Computed values

WC run on barium strontium tungsten oxide (Ba₂SrWO₆) in C2/m, (010) facet, 9.0 Å thick film finished: electron affinity χ = 2.30 eV
r²SCAN+D3(BJ) run on Sc2BiSbTe6 in Pm, sheet, 1 layer (remark: doubtful) finished: electron affinity χ = 4.72 eV
HISS run on scandium gallium aluminum oxide (ScGa₂AlO₆) in C2/c, (001) facet, 7.7 Å thick film finished: electron affinity χ = 3.12 eV
HSE06 hybrid DFT run on ordered Na₀.₅Li₀.₅O(11-20) surface in P6₃/mmc, 6.6 Å thick film finished: electron affinity χ = 0.83 eV